DFT results

Crystal  Space group  Case  Theory  Remark  Result
gaseous Si(iPr)Cl2⁺  -  singlet, cation of: dichloro(isopropyl)silicon  ωB97X-D3(BJ)  -  Si-C distance (center to ligand) 1.834 Å; Si-Cl distance (center to ligand) 1.961 Å; C-Si-Cl angle 122 degrees; Cl-Si-Cl angle 116 degrees
diamond-cubic Ge  Fd-3m  lanthanum substitutional (LaGe)  DD-RSH-CAM  a further charge may be stable; this method missed its lab check  highest stable charge 1 e; lowest stable charge -1 e
gas-phase reaction MoO2Br2 + C6H5OH → MoO2(OC6H5)Br + HBr  -  second reactant: a molecular model of a phenolic hydroxyl; surface modeled: an oxidised carbon mask, or a resist  ωB97M-V//ωB97X-D3(BJ)  -  Eckart tunneling factor at the highest transition state (100 °C) 1.4; Eckart tunneling factor at the highest transition state (200 °C) 1.2; Eckart tunneling factor at the highest transition state (300 °C) 1.1; Eckart tunneling factor at the highest transition state (400 °C) 1.1
α phase of the clean GaAs(001)-c(4×4) surface  -  reaction PH3(g) → PH2* + H* (dissociative adsorption; PH2 goes to the Ga atom and H to the As atom) at the two atoms of one dimer (bare Ga and bare As), central dimer of the block, 1.28 nm² surface cell  HSE06-D3(BJ)//r2SCAN+rVV10  r2SCAN+rVV10 missed its lab check on barriers  activation barrier (from the adsorbed state) 1.39 eV; transition-state energy (relative to the separated reactants) 0.48 eV; reverse barrier 1.07 eV
zinc-blende SiGe  F-43m  silicon interstitial (Si_{i}), an ordered alloy, charge +1, spin 1/2, about C1 symmetry, nucleus: Si with 4 Si at 2.34 to 2.41 Å and 1 Ge at 2.74 Å, part of the defect, 2.41 Å from the atom with the most spin  HSE06  this charge is never the stable one; sensitive to the k-mesh; the isotropic part lacks core polarization  principal ²⁹Si hyperfine value (smallest in size) 3.26 MHz; principal ²⁹Si hyperfine value (middle in size) 6.32 MHz; principal ²⁹Si hyperfine value (largest in size) 10.1 MHz
aluminum solute at the Σ9 (114)[1-10] coincidence-site-lattice symmetric tilt boundary in bcc molybdenum  -  solute on the most highly compressed Mo site, 0.84 nm² of boundary per solute atom  r²SCAN  this method missed its lab check  segregation energy from a substitutional site in bulk Mo (negative if bound) -0.46 eV
BN surface species on a RuAl(100) slab with aluminum termination  -  -  optB88-vdW//rev-vdW-DF2  the same calculation in rev-vdW-DF2 missed its lab check  formation energy (against BH3(g), NH3(g) and H2(g)) -0.56 eV
CH2C(C)CH(ads) → CH2CC(ads) + CH(ads) on Ru(10-11)  -  -  optB88-vdW//rev-vdW-DF2  the same calculation in rev-vdW-DF2 missed its lab check  activation barrier from the adsorbed reactant 0.68 eV